non-crystalline InGaZnO₄ formed by cooling at 3 kelvin per picosecond, O atom (bonded to 2 In and 1 Ga at 1.84 to 2.12 Å), defect-free, quenched sample 4
functional: LAK on r2SCAN geometries
remark: such values missed their lab check; a learned potential made the glass
¹⁷O quadrupole coupling constant (C_Q): 4.79 MHz